Calculations on Al(CH3CH(CH2)CH3)2(N(CH3)2) adsorbed on Al-terminated Al3Ti(110) with rev-vdW-DF2 yield a shortest adsorbate-surface Al-Al bond length of 2.95 angstrom, a d(N_ads–Al_surf), shortest of 2.00 angstrom, a length of the Al–C bond in the adsorbed state of 2.02 angstrom, a max. C-C bond length (adsorbate) of 1.54 angstrom, a length of the Al–N bond in the adsorbed state of 2.02 angstrom and a length of the C–N bond in the adsorbed state of 1.48 angstrom. With rev-vdW-DF2, we obtain for the reaction C2H2* → CHC* + H* on Si/Ti-terminated Ti5Si3(0001) (remark: the program warned about an electronic state; the barrier may be too low, as DFT didn't follow the whole path) a C-H bond length in the transition state (breaking bond) of 1.56 angstrom, a rigid-slab imaginary frequency at the first-order saddle point, given as a positive number of 850 cm⁻¹ and a ZPE correction to the forward barrier of -0.14 eV. Calculations on RuO4 adsorbed on a full inhibitor layer of benzotriazole (bound by benzotriazole + OH* → C6H4N3* + H2O; 2.1 per nm²) on amorphous SiO$_2$ with 4.1 OH/nm² (at a gas pressure of 10 Pa, in a 1.45 nm² simulation cell) with transition-state theory on HSE06-D3(BJ)//r2SCAN+rVV10 (remark: not checked against measurements; one patch of a glass that a learned potential made; the slab has a lower form; with estimated vibrations) yield a log10 θ$_{mol}$,eq (fractional, non-reactive) at 250 °C of -5.6. With LAK with a full core hole on r2SCAN geometries, we obtain for an O atom (neighbours Ga at 1.80 Å (which has 4 O), Zn at 1.91 Å (4 O), Zn at 1.94 Å (4 O); 3.54 Å from the defect) at an O vacancy (charge +2; the missing O was bonded to 1 In and 3 Zn; nearest metals Zn at 1.8 Å, Zn at 2.7 Å, In at 3.1 Å, Zn at 3.5 Å and Ga at 3.6 Å) in a-In–Ga–Zn–O with cation ratio In:Ga:Zn = 2:1:2 (remark: such values missed their lab check; a learned potential made the glass; includes a lasting rearrangement of the glass) a defect-induced shift of the same atom's O K-edge onset of -0.68 eV and a centre-of-gravity shift of the O K-edge absorption spectrum with respect to the same atom in the defect-free cell of 0.15 eV. With rev-vdW-DF2//r2SCAN+rVV10, we obtain for the removal of one surface atom as H2O(g) on hydroxylated β-Ga2O3(010), with 5.8 terminal OH and 5.8 bridging OH per nm², after adsorbing 0.7 HF per nm² (1.37 nm² cell) (remark: not checked against measurements; an upper bound) a removal energy at the easiest site found, with any ligands taken from the surface of 0.89 eV. With rev-vdW-DF2//r2SCAN+rVV10, we obtain for the reaction C6H6N* + H* → aniline at a full inhibitor layer of aniline (bound by aniline + OH* → C6H6N* + H2O; 2.3 per nm²) on hydroxylated monoclinic ZrO2(-111), with 4.5 bridging OH per nm² (1.33 nm² cell) (remark: r2SCAN+rVV10 missed its lab check on layers' densities and losses) an E$_a$ of 0.27 eV, an E$_{rxn}$, adsorbed final state of -0.18 eV, an energy of reaction to the separated products of 1.35 eV and a desorption energy E$_{des}$ of the gas-phase product of 1.53 eV. Calculations on an interstitial C atom beneath the NbSi$_2$(10$\bar{1}$2) surface with Si termination (1.0 C atoms/nm², lowest-energy site 2.15–4.3 Å below the surface) with rev-vdW-DF2 yield a maximum displacement of the host atoms of 0.34 angstrom and an elastic energy of the host crystal of 1.27 eV. With r2SCAN-D4//ωB97X-D3(BJ), we obtain for gaseous InMe3(SMe2) (name: (dimethyl sulfide)trimethylindium) (remark: not checked against measurements; the ion is at best metastable) a negative-ion vertical detachment energy (ion made up of loosely held fragments) of 1.20 eV. With DFT (r2SCAN), we obtain for an O atom (bonded to 1 In and 2 Zn; to 1 In and 3 Zn without the defect; 2.73 Å from the defect) at an O vacancy (charge +2; the missing O was bonded to 1 In, 1 Ga and 2 Zn; nearest metals In at 2.2 Å, Zn at 2.6 Å, Zn at 2.8 Å, Ga at 2.9 Å and Zn at 3.0 Å) in a-In–Ga–Zn–O with cation ratio In:Ga:Zn = 5:1:6 (remark: such values missed their lab check; a learned potential made the glass; the structure isn't a minimum in HSE06) a ¹⁷O QCC (C_Q) of 4.84 MHz and an EFG asymmetry parameter η of 0.54. With rev-vdW-DF2, we obtain for the reaction Ir(MeCp)(chd)* + O* → Ir(cyclo[CH2CHCHCHCHCH])(MeCp)* + OH* on Ir(111) precovered with 7.4 O per nm² (1.61 nm² cell, chd: 1,3-cyclohexadiene) (remark: this method missed its lab check on clean surfaces' barriers; an adsorbed state may be short-lived; the barrier may be too high, as the path starts above the reactants' lowest state) a ΔE‡ from the separately adsorbed reactants of 0.85 eV. With DFT (r2SCAN), we obtain for an extra Cu atom in porous organosilicate dielectric (SiCOH) with 2 CH3 : 3 Si (defect charge +2, energetically preferred site of each cell, arithmetic mean over cells) (remark: the glass is a bond-switching model) a Q$_B$(Cu) of 1.24 e and a total magnetic moment of 1 μB. Calculations on interstitial O at the (8 $\bar{9}$ 1 12)/(3 2 $\bar{5}$ $\bar{1}$8) asymmetric grain boundary (64°) of hcp Ru (stability rank 47 (of 159 sites, from the most stable down) by ML interatomic potential, 0.8 solute atoms per nm² of area) with PBEsol + Landauer transport (remark: the same calculation in r2SCAN missed its lab check on pure metals' clean boundaries) yield a solute-induced increase in specific grain boundary resistance of 0.023 fΩ m², a specific resistance of 0.714 fΩ m², a mean electron reflection probability for incidence from the (8 $\bar{9}$ 1 12) grain of 54.2 %, a mean electron reflection probability for incidence from the (3 2 $\bar{5}$ $\bar{1}$8) grain of 56.0 % and a Landauer–Büttiker conductance per unit area of 0.7711 ×10¹⁵ S/m². Calculations on an N atom (bonded to 4 Ga at 1.95 to 1.98 Å; 1.2 Å into the GaN from the interface at the Ga face (0001) of GaN) in a stack of Si3N4 on the polar faces of GaN with hybrid DFT (HSE06) (remark: one small model of the interface) yield a N IAO charge (ground state) of -0.84 e. With DFT (r2SCAN), we obtain for Lu-doped ZnO (P63mc, 2.78% of Zn sites substituted, 1.2×10²¹ cm⁻³) (periodic charge-neutral doping, pristine r2SCAN lattice constants) (remark: not checked against measurements) a SOC correction to E$_F$ − E$_C$ in a rigid-band model of the pristine host at equal electron density of 0.001 eV. With RPBE, we obtain for AuAl$_2$ in Fm$\bar{3}$m (C1 (fluorite) structure, fully relaxed tensile deformation in the [100] direction) (remark: not checked against measurements; in r2SCAN an instability sets in before the peak) an engineering tensile strain at peak stress of 35 %. Calculations on the band of the rock of NH2 bonded to Al (mixed with the wag of NH2 bonded to Al; the higher in wavenumber of 2 such; one mode per cell) at the reacting site after the step N-H* + HfCl4 → N-HfCl3* + HCl on AlN(10$\bar{1}$0) slab with a single H adsorbed on every top-layer N and a single NH$_2$ on every top-layer Al (0.9 nm² surface cell) with rev-vdW-DF2 (remark: the product may have lower forms) yield a harmonic vibrational frequency of 781 cm⁻¹. With DFT (r2SCAN), we obtain for an H atom (neighbours Ga at 1.76 Å (which has 4 O), In at 2.08 Å (5 O); nearest O at 2.53 and 2.58 Å) at interstitial H (charge -1; as H on metal; nearest metals Ga at 1.8 Å, In at 2.1 Å, Zn at 2.6 Å, Zn at 2.7 Å and In at 3.0 Å) in a-In–Ga–Zn–O with cation ratio In:Ga:Zn = 2:1:1 (remark: such values missed their lab check, which had only other elements; a learned potential made the glass; usually not the lowest form at this charge) a ²H NMR quadrupolar coupling parameter C_Q of 0.049 MHz and an EFG asymmetry parameter η of 0.16. With BEEF-vdW on rescaled rev-vdW-DF2 geometries, we obtain for Si substituting for one Al atom in the outermost atomic layer of Al-terminated RuAl(100) (remark: the same calculation in rev-vdW-DF2 missed its lab check on pure metals) a substitution energy of Si for Al relative to bulk Si and bulk Al of 0.11 eV and an E$_{seg}$ (vs. equivalent site 5.8 Å deep, negative when this site is preferred) of 0.44 eV. Calculations on the fragmentation of an isolated ZrF(NH$_2$) molecule into ZrF⁻ and NH$_2$ upon electron attachment with CCSD(T)//ωB97X-D3(BJ) (remark: not checked against measurements; a ground state's spin is unsure) yield a 0 K thermochemical threshold energy of 3.36 eV. With rev-vdW-DF2, we obtain for a vacancy of S beside a vacancy of S across the layer in free-standing monolayer SnS (puckered) (remark: an unsure charge correction; such values missed their lab check) a transition level ε(+1/+2) measured from the VBM of 0.31 eV, a transition level ε(+1/+2) measured down from the CBM of 1.20 eV, a charge-state transition energy E(+2/+1) on the absolute vacuum scale of -4.49 eV, a transition level ε(-2/-1) measured from the VBM of 1.36 eV, a transition level ε(-2/-1) measured down from the CBM of 0.15 eV and a charge-state transition energy E(-1/-2) on the absolute vacuum scale of -3.43 eV. With PBE0-D3(BJ)/SMD//B3LYP-D4 with no outer waters, we obtain for the aqueous conversion of [Ta(C2H4NO2)(OH)4] (distorted octahedral, singlet, ligand bound by 1 O on N and 1 carbonyl O, protonated at amide N) to [Ta(C2H4NO2)(OH)4(H2O)] (pentagonal bipyramidal, singlet, ligand bound by 1 O on N and 1 carbonyl O, protonated at amide N) (balanced by liquid water; ligand, in any protonation state: acetohydroxamate) (remark: not checked against measurements) a standard free energy change ΔG° at 25 °C of 28.2 kJ/mol. With r2SCAN+rVV10, we obtain for a 2-atom Rh cluster on TiN(111), with a full layer of O in the places of the next N, and H on one O in three (most stable of the structures adsorbed flat) (remark: an idealized termination) a closest Rh···Rh contact within the cluster of 2.29 angstrom, a d$_{min}$(O_surf) of 2.10 angstrom, a Bader net charge on the supported cluster (positive = electron-deficient) of 0.22 e, a sum of the Hirshfeld spin moments of the cluster atoms of 3.6 μB and an adhesion energy relative to the free cluster frozen in its supported geometry (positive = bound) of 1.94 eV. Calculations on an O atom (bonded to 1 In, 1 Ga and 2 Zn at 1.98 to 2.42 Å) in a-In–Ga–Zn–O with cation ratio In:Ga:Zn = 1:2:1 (pristine, quenched model 3) with DFT (r2SCAN) (remark: such values missed their lab check; a learned potential made the glass) yield a ¹⁷O QCC (C_Q) of -2.68 MHz and an EFG asymmetry parameter η of 0.63. Calculations on a stack of α-In2Se3-type In2S3 (fourfold side up), α-In2Se3-type In2S3 (fourfold side down) and α-In2Se3-type In2S3 (fourfold side down) (bottom to top) in AcBbA BaAcB AbBcA stacking (anion positions in capital letters, lowest atomic plane first) with rev-vdW-DF2 (remark: not checked against measurements) yield an in-plane lattice constant held at the single-layer value of 3.891 angstrom. With ωB97X-D3(BJ), we obtain for gaseous OSiMe3⁻ (singlet, anion of: trimethylsiloxyl radical) a Hirshfeld charge on each CH$_3$ group of -0.22 e, a stockholder (Hirshfeld) charge on Si of 0.29 e and a stockholder (Hirshfeld) charge on O of -0.65 e. With detailed balance with unit sticking on r2SCAN+rVV10//rev-vdW-DF2, we obtain for molecularly adsorbed 1,3-cyclopentadiene on Rh(211) (remark: the same calculation in rev-vdW-DF2 missed its lab check on binding energies; the slab's lower magnetic state isn't used) a log₁₀ of the desorption rate coefficient in s⁻¹ at 200 °C of -14.8, a log₁₀ of the desorption rate coefficient in s⁻¹ at 300 °C of -9.1 and a log₁₀ of the desorption rate coefficient in s⁻¹ at 400 °C of -5.2. Calculations on an isolated neutral Ag–Cd atom pair (lowest-energy state found, separate α and β spatial orbitals) with scalar-relativistic r2SCAN yield a ⟨S²⟩ at 2.4 Å of 0.76 and a ⟨S²⟩ at 2.6 Å of 0.76. Calculations on an ordered monolayer of the sulfonic acid C6H6O3S (R-SO3H → RSO3* + ½ H2, R = phenyl) on bare Cu(111) (4.55 molecules per nm², 2 per cell) with r2SCAN+rVV10 on rev-vdW-DF2 geometries (remark: not checked against measurements) yield a per-molecule reaction energy ΔE$_r$ (from the uncoated surface and gaseous reactant, ΔE$_r$ < 0 favorable) of -1.62 eV and a surface work function prior to functionalisation of 4.96 eV. Calculations on a Zn atom (neighbours O at 1.93, 1.94, 2.00 and 2.04 Å; nearest metal Zn at 2.99 Å; 4.14 Å from the defect) at an O vacancy holding two H (charge +1; as two H on metals; the missing O was bonded to 4 Zn; nearest metals Zn at 1.7 Å, Zn at 2.0 Å, Zn at 2.5 Å, Zn at 3.2 Å and Zn at 3.5 Å) in amorphous In-Zn-O with In:Zn = 1:3 with DFT (r2SCAN) (remark: a learned potential made the glass; the structure isn't a minimum in HSE06; this form is never the stable one in HSE06) yield a spin-up minus spin-down s-electron count in the atomic PAW sphere of -0.003 electrons, a p-orbital spin population in the atom's PAW sphere of 0.001 electrons and a n$_d$↑ − n$_d$↓ in the atom's PAW sphere of 0.016 electrons. Calculations on Hf$_{0.5}$Zr$_{0.5}$O$_2$:La,Y (P21/c monoclinic), La on 3.12% and Y on 3.12% of cation sites, compensating vacancies on 1.56% of O sites (fully relaxed, single Hf$_{15}$Zr$_{15}$LaYO$_{63}$ SQS) with r2SCAN+rVV10 yield a density of 7.810 g cm⁻³ and an effective frequency of the polar phonons of 337 cm⁻¹. Calculations on Zn$_{i}$ in cuprite Cu$_2$O with hybrid DFT (HSE06) (remark: a lower state may be missing; this method missed its lab check on levels) yield a zero-phonon line energy E$_{ZPL}$ for capture of a hole by the defect with charge 0 of 1.03 eV, a reorganization energy for hole capture by the q = 0 defect of 0.16 eV, a mean phonon energy ħω for hole capture at q = 0 of 45 meV, a classical barrier ΔE$_b$ for non-radiative hole capture in the 0 charge state of 1.17 eV, a PL band maximum ħω_max for radiative capture of a VBM hole in charge state 0 of 0.87 eV and a FWHM at 300 K of the luminescence from hole capture by a centre of charge 0 of 0.24 eV. With r2SCAN ΔSCF on r2SCAN+rVV10 geometries, we obtain for an O atom (in a molecule with no bond to the surface; bonded to C; accepting an H bond from O) of intact adsorbed CF3COOH on amorphous Al2O3 with 7.2 OH per nm² (coverage 0.90 per nm²) (remark: not checked against measurements; one small patch, and a learned potential made the glass; the surface is metastable, as it has a lower form; at best metastable, as a reacted form is lower) an O 1s XPS chemical shift referenced to the O atom bonded to C in the free CF$_3$COOH molecule of -1.70 eV, an initial-state part of BE(O 1s) − BE(1s of C-bonded O in CF$_3$COOH gas) of -0.32 eV and a final-state effect on the O 1s core-electron binding energy shift from O bonded to C in gaseous CF$_3$COOH of -1.38 eV.